{"formula": "LaAu2GaSi", "sg": "#129", "case": "neutral Ga-on-La antisite (GaLa), cell size N_atoms = 40", "xc": "r2SCAN meta-GGA", "density of states within about 0.4 eV of the Fermi level [states/eV per atom]": 0.376}
{"formula": "LaPtSn2", "sg": "P21/m", "case": "Al substituting for Sn (site 1 of 3), 1 in 16", "xc": "r²SCAN+SOC", "density of states within about 0.4 eV of the Fermi level [states/eV per atom]": 0.359}
{"formula": "InBP2", "sg": "#160", "case": "Ge-on-In substitution (GeIn) (site 2 of 2), 1/8 substitution", "xc": "HSE06 hybrid DFT", "density of states within about 0.4 eV of the Fermi level [states/eV per atom]": 0.102}
{"formula": "La2AuIn8", "sg": "P4/mmm", "case": "Sr substituting for La, 1 in 8", "xc": "DFT (PBEsol)", "density of states within about 0.4 eV of the Fermi level [states/eV per atom]": 0.445}
{"formula": "FeRhNi6", "sg": "P-6m2", "case": "neutral Fe-on-Ni antisite (site 2 of 2), 24-atom cell", "xc": "r2SCAN meta-GGA", "density of states within about 0.4 eV of the Fermi level [states/eV per atom]": 0.903, "spin polarisation near the Fermi level [%]": -63.77, "net spin moment of the cell [μB]": 27.91, "largest spin moment on one atom [μB]": 3.232}
{"formula": "Ta6Nb", "sg": "#148", "xc": "DFT (PBEsol)", "density of states within about 0.4 eV of the Fermi level [states/eV per atom]": 1.346}
{"formula": "Hf3Sc3Ru4Ga2", "sg": "#139", "xc": "DFT-LDA", "density of states within about 0.4 eV of the Fermi level [states/eV per atom]": 0.353}
{"formula": "cubic TiAl3", "case": "Si-on-Al substitution (SiAl), 1/48 substitution", "xc": "DFT-LDA", "density of states within about 0.4 eV of the Fermi level [states/eV per atom]": 0.554}
{"formula": "CoRh7Al8", "sg": "#139", "case": "dopants on nearby sites", "xc": "optB88-vdW", "density of states within about 0.4 eV of the Fermi level [states/eV per atom]": 0.363}
{"formula": "TaVGe", "sg": "P4/nmm", "case": "neutral Ge vacancy, 24-atom cell", "xc": "WC", "density of states within about 0.4 eV of the Fermi level [states/eV per atom]": 0.626}
{"formula": "Au3Ge", "sg": "#194", "xc": "r²SCAN-L", "density of states within about 0.4 eV of the Fermi level [states/eV per atom]": 0.317}
{"formula": "tetragonal VIr", "case": "As-on-Ir substitution (As_Ir), 1/16 substitution", "xc": "DFT-LDA", "density of states within about 0.4 eV of the Fermi level [states/eV per atom]": 1.003}
{"formula": "CoSe", "sg": "#164", "case": "Te-on-Se substitution (TeSe), 1/18 substitution", "xc": "rVV10", "density of states within about 0.4 eV of the Fermi level [states/eV per atom]": 1.069}
{"formula": "Sc8Si3Te4Se", "sg": "#166", "xc": "r2SCAN meta-GGA", "density of states within about 0.4 eV of the Fermi level [states/eV per atom]": 0.331}
{"formula": "BaIr2Sn2", "sg": "#139", "xc": "r2SCAN meta-GGA", "density of states within about 0.4 eV of the Fermi level [states/eV per atom]": 0.344}
{"formula": "Ru2Co7Cu7", "sg": "P3m1", "case": "Ir substituting for Co (site 5 of 7), 4.76% Ir", "xc": "DFT (PBEsol)", "density of states within about 0.4 eV of the Fermi level [states/eV per atom]": 0.852, "spin polarisation near the Fermi level [%]": -36.80, "net spin moment of the cell [μB]": 30.02, "largest spin moment on one atom [μB]": 1.652}